First-principles data

InGaZnO<sub>4</sub> in the amorphous state, Zn atom (neighbours O at 1.86, 1.98 and 2.05 Å; nearest metal Ga at 2.76 Å; 1.9 Å from the defect) at an O vacancy (charge +1; the missing O was bonded to 2 Ga and 1 Zn; nearest metals Ga at 1.7 Å, Zn at 1.9 Å, In at 2.8 Å, Ga at 2.8 Å and In at 3.4 Å) by r²SCAN (remark: a learned potential made the glass; this form is never the stable one in HSE06) => l = 0 component of the spin population in the atom's PAW augmentation sphere 0.027 electrons, p-electron spin moment of the atom within its PAW sphere 0.042 electrons, d component of the site-projected spin magnetisation (PAW sphere) 0.023 electrons